Calculated properties

Compound, Case, Theory, Density [g/cm3], Unique-axis lattice constant [Å]
solid Ti(C5Me5)(C3H3N2)3 (C3H3N2 has SMILES c1cn[n-]c1), "molecular solid crystallizing in C2/c, primitive cell containing 4 formula units", rev-vdW-DF2, 1.382, 13.142